With HSE, we obtain for Al1 O4 P1 (space group P2₁) a lattice parameter a of 5.082 Å, a unit-cell parameter b of 8.450 Å, a c lattice constant of 5.140 Å, a crystallographic density Dx of 2.110 g/cm³, an average nearest-neighbour interatomic distance of 1.555 Å and a lattice angle β of the conventional cell of 119.6 °. Experiment gives Al1 O4 P1 (phase not stated) a density of 2.57 g/cm³ (single crystal).
With r²SCAN, we obtain for Ba2 Bi3 P1 Zn4 (space group C222) (biaxial ε∥ = +1.5%, (001) plane) a lattice parameter a of 7.269 Å, a unit-cell parameter b of 10.66 Å, a c lattice constant of 6.934 Å, a crystallographic density Dx of 7.377 g/cm³, an average nearest-neighbour interatomic distance of 2.866 Å and a shortest P–X distance (X in the first shell) of 2.601 Å.
Calculations on Au1 S2 Sc1 (space group R3̄m) with HSE yield a lattice parameter a of 3.821 Å, a c lattice constant of 21.84 Å, a crystallographic density Dx of 5.523 g/cm³, an average nearest-neighbour interatomic distance of 2.365 Å and a shortest interatomic distance involving Au of 2.291 Å.
Calculations on Ge1 Mn5 (space group Cmmm) with GGA-PBEsol (remark: doubtful) yield a lattice parameter a of 3.719 Å, a unit-cell parameter b of 9.720 Å, a c lattice constant of 3.692 Å, a crystallographic density Dx of 8.641 g/cm³ and an average nearest-neighbour interatomic distance of 2.400 Å.